Simulation summary

SiO2(101) (α-cristobalite) terminated by 2.4 OH and 2.4 trimethylsilyloxy groups per nm², band of the symmetric C-H stretch of CH3 bonded to Si (2 modes per cell) at the reacting site before the step O-H* + SiMe3(NMe2) → O-SiMe3* + HNMe2, 1.6 nm² cell / GGA-PBEsol (remark: such values missed their lab check in r2SCAN+rVV10; one of several forms of this termination) / harmonic wavenumber (intensity-weighted mean): 2949 cm-1
clean Ru(0001), band of the Si-F stretch of F bonded to Si (mixed with the Si-F stretch of F bonded to Ru and Si; the lower in wavenumber of 2 such; one mode per cell) at the reacting site before the step F* + SiF3* → SiF4 (earlier: SiF4 dissociates at its bond to F), 1.0 nm² cell / GGA-PBEsol (remark: such values missed their lab check in r2SCAN+rVV10) / harmonic wavenumber: 732 cm-1